Compound  Symmetry  Functional  Result
BeGeCl4  P21/m  HSE06  computed least direct gap 4.38 eV
bimetallic Rh/Re(0001) surface subjected to +1.5% strain at a temperature of 180 °C  -  VASP (RPBE)  d-band centre -1.77 eV; lowest exchange energy with the second layer 0.62 eV; CO adsorption energy -1.29 eV; CO coverage 0.25 ML